Computed values

We ran SevenNet-l3i5 (machine-learned potential) on Sb2MnFeO6 (R3) (+3% [0001] uniaxial strain, lateral dimensions fixed) and found that its strain energy Es is 2.778 meV atom⁻¹ and its uniaxial stress σ (positive in tension) is 2.204 GPa. We ran vdW-DF-cx on MgZn5Se3Te3 (P3m1) (+2.25% shear strain between [11-20] and [0001]) and found that its strain energy Es is 0.567 meV atom⁻¹ and its τ_shear is 0.311 GPa. We ran MACE-MPA-0 (machine-learned potential) on pyrochlore cadmium pyrotantalate (+1% strain applied along the [110] axis) and found that its strain energy Es is 0.885 meV atom⁻¹ and its uniaxial stress σ (positive in tension) is 2.129 GPa. We ran PBEsol on Pb5Sn5S6Te4 (Cm) (-1.2% biaxial strain in the (100) plane) and found that its strain energy Es is 3.009 meV atom⁻¹ and its half-trace of the in-plane stress tensor (compression negative) is -1.431 GPa. We ran PBE+D3(BJ) on BiSbTe3 (R3m) (+2.25% [1-100] uniaxial strain, lateral dimensions fixed) and found that its strain energy Es is 3.641 meV atom⁻¹ and its uniaxial stress σ (positive in tension) is 1.653 GPa. When BeBrCl (Ima2) (-1% strain applied along the [001] axis) is calculated with r2SCAN+D3(BJ), the strain energy Es is 0.128 meV atom⁻¹ and the uniaxial stress σ (positive in tension) is -0.106 GPa. When wurtzite gallium phosphide (P63mc) (ε_biax = -0.8% in the (10-10) plane) is calculated with GFN1-xTB (tight binding), the strain energy Es is 1.303 meV atom⁻¹ and the half-trace of the in-plane stress tensor (compression negative) is -1.174 GPa. We ran SevenNet-l3i5 (machine-learned potential) on GeSi4 (C2/m) (+3% uniaxial strain along [010]) and found that its strain energy Es is 6.885 meV atom⁻¹ and its uniaxial stress σ (positive in tension) is 3.483 GPa. We ran optB88-vdW on ordered Mo0.5W0.5S2 (P-6m2) (+2% biaxial strain in (0001), no Poisson relaxation) and found that its strain energy Es is 12.51 meV atom⁻¹ and its half-trace of the in-plane stress tensor (compression negative) is 5.215 GPa. When rhombohedral germanium telluride (+1.5% strain applied along the [11-20] axis) is calculated with PET-MAD-S 1.6 (machine-learned potential), the strain energy Es is 1.173 meV atom⁻¹ and the uniaxial stress σ (positive in tension) is 0.886 GPa. We ran PBE on cubic perovskite LAO (+2% strain applied along the [110] axis) and found that its strain energy Es is 4.307 meV atom⁻¹ and its uniaxial stress σ (positive in tension) is 6.181 GPa. We ran LDA on SnZn2GeO6 (R3) (ε_biax = +1.5% in the (0001) plane) (remark: doubtful: it includes the strain energy of another functional's geometry) and found that its strain energy Es is 23.94 meV atom⁻¹. We ran PET-OMAD-S (machine-learned potential) on half-Heusler BiCuMg (ε_biax = +1.5% in the (110) plane) and found that its strain energy Es is 3.056 meV atom⁻¹ and its half-trace of the in-plane stress tensor (compression negative) is 1.504 GPa. When a 2D form of ordered MoS0.5Se1.5 (uniaxially strained by +3% along a shortest lattice vector, transverse dimensions unchanged) is calculated with GFN1-xTB (tight binding), the strain energy Es is 6.680 meV atom⁻¹ and the uniaxial stress (tension positive) is 2.135 N/m. When CoPtNi2Si4 (cobalt platinum nickel silicide) (Pm) (ε_biax = -2% in the (010) plane) is calculated with GFN1-xTB (tight binding) (remark: doubtful: it relaxed to a cell whose proportions differ from the given one's by over 8%), the strain energy Es is 4.863 meV atom⁻¹ and the half-trace of the in-plane stress tensor (compression negative) is -2.789 GPa. When MgCd3Se4 (Amm2) (-1.5% uniaxial strain along [100]) is calculated with MACE-MPA-0+D3(BJ) (machine-learned potential), the strain energy Es is 0.744 meV atom⁻¹ and the uniaxial stress σ (positive in tension) is -0.570 GPa. When a sheet of SnSSe (+1.5% uniaxial strain in its plane, at right angles to a shortest lattice vector, other dimensions held) is calculated with CHGNet 0.3.0 (machine-learned potential), the strain energy Es is 0.547 meV atom⁻¹ and the uniaxial stress (tension positive) is 0.300 N/m. When Sc3InGaN5 (scandium indium gallium nitride) (Cm) (ε_biax = +1.2% in the (001) plane) is calculated with PBEsol, the strain energy Es is 3.518 meV atom⁻¹ and the half-trace of the in-plane stress tensor (compression negative) is 4.275 GPa. When a 2D form of PbO (lead(II) oxide) (uniaxially strained by +1% along a shortest lattice vector) is calculated with PET-OMat-S (machine-learned potential), the strain energy Es is 0.181 meV atom⁻¹ and the uniaxial stress (tension positive) is 0.125 N/m. When ScGe2SbTe5 (P3m1) (+0.8% strain applied along the [1-100] axis) is calculated with rev-vdW-DF2, the strain energy Es is 0.330 meV atom⁻¹ and the uniaxial stress σ (positive in tension) is 0.482 GPa. We ran PET-OMAD-S (machine-learned potential) on VTiCN (R3m) (+1.2% uniaxial strain along [0001]) and found that its strain energy Es is 1.586 meV atom⁻¹ and its uniaxial stress σ (positive in tension) is 4.755 GPa. We ran PET-OMat-S (machine-learned potential) on orthorhombic magnesium silicon nitride (Pna21) (ε_biax = +2% in the (010) plane) and found that its strain energy Es is 7.884 meV atom⁻¹ and its half-trace of the in-plane stress tensor (compression negative) is 5.846 GPa. When a 2D form of ordered In0.5Ga0.5S (uniaxial strain of +3% in the sheet plane, transverse to the shortest primitive vector) is calculated with PBEsol, the strain energy Es is 4.911 meV atom⁻¹ and the uniaxial stress (tension positive) is 1.826 N/m. We ran GFN1-xTB (tight binding) on BN (boron nitride) (P-6m2) (ε_biax = -3% in the (0001) plane) and found that its strain energy Es is 61.32 meV atom⁻¹ and its half-trace of the in-plane stress tensor (compression negative) is -38.00 GPa.